Computed values

Crystal & Case & Theory & Remark & Isotropic ²⁹Si hyperfine coupling a [MHz] & Axial ²⁹Si hyperfine coupling b (A∥ = a + 2b) [MHz] \\
\hline
Si-I & Sn–C defect pair (Sn(Si)–C(i)), charge +1, spin 1/2, about Cs symmetry, nucleus: Si with 4 Si at 2.31 to 2.36 Å, 3.39 Å from the atom with the most spin, mean of 2 alike & PBEsol on HSE06 geometries & sensitive to the k-mesh; rough, as it's sensitive to the k-mesh; the isotropic part lacks core polarization & -25.7 & -1.61 \\